Calculations on MoWSSe₃ (space group Cm) (applied [010]–[100] shear of +3.6%) with PBE+D3(BJ) (remark: without LO-TO splitting) yield an ω_max(Γ) of 399 1/cm.

With PET-MAD-S 1.6 (machine-learned potential), we obtain for MoW₂ (space group P3̄m1) ((0001) plane strained biaxially by -0.75%) a lowest optical-branch frequency at the BZ center (negative for an imaginary mode) of 162.2 1/cm.

Calculations on AlGa₂As₃ (space group C222₁) with PBE yield a reciprocal of the direction-averaged inverse hole effective mass of 0.109 m0 and an energy per atom referenced to the I4̄m2 atomic arrangement of 0.571 meV atom⁻¹.

Experimentally, SrTiO3 (cubic perovskite, Pm-3m) at ambient pressure has a band gap of 3.3 eV (indirect, approximate). Calculations on cubic strontium titanium trioxide (at 1.5 GPa) with GW (G0W0@PBE) yield a calculated band gap Eg of 3.3 eV.

Calculations on SnHfSr₂O₆ (space group Fm3̄m) with GW (G0W0@PBE) yield a calculated min. direct gap of 5.317 eV.

Calculations on ordered Ge₀.₅Si₀.₅C (space group P6̄m2) ((0001) plane strained biaxially by +0.75%) with LDA yield a calculated band gap Eg of 1.3 eV.

Calculations on ScInTl₂F₆ (space group Fm3̄m) with PET-OMat-S (machine-learned potential) yield an average volume per atom of 20 Å^3/atom.

With PET-OMat-S (machine-learned potential), we obtain for FeRuSi₄ (space group R3̄m) a C44 of 65.45 GPa.